r²SCAN+rVV10 run on P63/mmc BN(0001) on Pnma LaAsTe(101) finished: ideal work of separation = 0.279 J/m², shortest distance across the interface = 3.26 Å, interface dipole potential = -0.662 eV
r2SCAN meta-GGA run on Cd2In3Sn3O12 (I212121) finished: K_0 = 158 GPa
r²SCAN+rVV10 with HSE06 band edges run on orthorhombic Sr₂Nb₂O₇(010) covered by cubic CaS(100) finished: VBO (film relative to the substrate) = 2.26 eV, CBO (film relative to the substrate) = 1.60 eV
r²SCAN+rVV10 run on C15 YPt₂(111)/hexagonal K₃Sb(0001) finished: shortest distance across the interface = 2.80 Å, interface dipole potential = 3.58 eV
r²SCAN+rVV10 run on Pm-3m PrMg(100) on Fm-3m BaS(100) (remark: this method failed a lab check: work of separation) finished: ideal work of separation = 0.738 J/m²
r²SCAN+rVV10 run on F-43m AlSb(111)B on Pnma SrCaSi(100), fit 2 finished: ideal work of separation = 1.42 J/m², shortest distance across the interface = 2.34 Å, interface dipole potential = 2.01 eV
r²SCAN+rVV10 run on hexagonal WC(101̄1)/rock-salt InTe(111) finished: ideal work of separation = 2.04 J/m², shortest distance across the interface = 2.77 Å, V_CPD = 0.192 eV
r²SCAN+rVV10 with HSE06 band edges run on W(110) deposited on Y₂SiO₅(001) finished: Schottky barrier to the conduction band = 2.98 eV